DFT results

ZrTi4Ni in P4/mmm
functional: r2SCAN meta-GGA
interband part of Im ε(ω) at a photon energy of 3 eV: 16
interband part of Im ε(ω) at a photon energy of 5 eV: 7.6